First-principles data

wurtzite BeO, Fe_Be by DFT-HSE06 -> dNN(Fe–O) at q = +2 1.80 Å, iron displacement from the lattice site in the +2 charge state 0.27 Å, dNN(Fe–O) at q = +1 1.83 Å, iron displacement from the lattice site in the +1 charge state 0.05 Å, dNN(Fe–O) at q = 0 1.89 Å, iron displacement from the lattice site in the 0 charge state 0.04 Å